DFT results

## CsPd3Pb5 (P6/mmm)
the learned potential PET-MAD (at r2SCAN's structures) results
formation energy by a learned potential: -0.300 eV per atom
height by a learned potential above the mixture, or above the other try: 3 meV per atom
pressure by a learned potential at DFT's cell: -0.1 GPa

## ScW(BO3)2 (R-3)
the learned potential PET-OMATPES (at r2SCAN's structures) results
formation energy by a learned potential: -2.617 eV per atom
height above the mixture of other formulas by a learned potential: 174 meV per atom
pressure by a learned potential at DFT's cell: 1.2 GPa